- hexagonal rhenium diboride (space group #194): r2SCAN density 12.67 g/cm3, decomposition energy (negative if stable) -92 meV atom⁻¹, atomisation energy per atom 7.10 eV per atom, total density of states (TDOS) at EF 0.20 per eV per atom; vs lab value: density = 12.7 g/cm³
- stannic oxide (space group #227): r2SCAN density 5.63 g/cm3, atomisation energy per atom 4.59 eV per atom; vs lab value: SnO2 (P42/mnm): cohesive energy = 1381.1 kJ/mol (standard enthalpy of atomisation at 298 K); SnO2 (cassiterite, P42/mnm): density = 6.99 g/cm³ (gem-quality mineral)
- Rh₂SbTe₃ (space group #7): r2SCAN density 8.69 g/cm3, decomposition energy (negative if stable) 23 meV atom⁻¹, atomisation energy per atom 3.86 eV per atom, total density of states (TDOS) at EF 0.55 per eV per atom
- Al₅Hf₂₀NaTe₁₀ (space group #83): r2SCAN+rVV10 density 9.49 g/cm3, decomposition energy (negative if stable) 75 meV atom⁻¹, atomisation energy per atom 5.54 eV per atom, total density of states (TDOS) at EF 0.23 per eV per atom